DFT results

Calculations on an As-on-Te substitution (site 1 of 2) in CsLaTe2 (space group R3m, No. 160) (1 in 14) with r2SCAN+D4 yield a substitution energy of 2.41 eV.